Calculated properties

| Compound | Space group | Case | Functional | Remark | A_iso(⁶³Cu) [MHz] |
|---|---|---|---|---|---|
| alpha-Al2O3 | R-3c | Ga on Al's site next to interstitial Cu, charge +3, spin 1, about C1 symmetry, nucleus: Cu with 6 O at 1.90 to 1.92 Å and 1 Al at 2.28 Å, part of the defect and with the most spin | r2SCAN on HSE06 geometries | transition-metal guests' couplings missed their lab check; much of the isotropic part may be the PAW potential's error; the orbital term is left out, and may be large | -249 |
| α-quartz silica | - | interstitial copper atom neighboring germanium at the silicon position, charge 0, spin 1/2, about C1 symmetry, nucleus: Cu with 2 O at 1.93 to 1.98 Å and 1 Ge at 2.33 Å, part of the defect and with the most spin | DD-PBE0 on HSE06 geometries | transition-metal guests' couplings missed their lab check; this charge is never the stable one; much of the isotropic part may be the PAW potential's error; the orbital term is left out, and may be large | 69.0 |